Simulation summary

Compound, Space group, Theory, Result
Ag2AuSnTe4, "I-42m, no. 121", r2SCAN+rVV10, worst-axis ρ_0λ 31.6 ×10⁻¹⁶ Ω m²
Na2Li2MoO4, P-1, r2SCAN+U, volume 11 Å³ per atom
Ba7Ge9In4, "Fmm2, no. 42", r²SCAN, shortest Ge–Ge bond length 2.53 Å; nearest-neighbour In–Ge distance 2.61 Å; nearest-neighbour Ba–Ge distance 3.29 Å
BiCl6CsSn, "P312, no. 149", r2SCAN+rVV10, effective mass of conduction electrons within the a–b plane 0.77 m_0; electron effective mass along [001] 1.9 m_0